First-principles data

Q: What does r2SCAN give for an O vacancy with added 2 Cl near the interface of amorphous HfO2 on amorphous In2O3 (0.6 Å into the amorphous In2O3 from interface 1) (remark: one site in one model; a lower structure may be missing; includes a wider rearrangement of the stack; not checked against measurements)?
A: The binding energy (positive if bound) relative to 2 free Cl atoms (Fermi level at mid-gap of amorphous In2O3) is 2.41 eV and the binding energy (positive if bound) relative to 2 free Cl atoms (Fermi level at the CBM of amorphous In2O3) is 3.53 eV.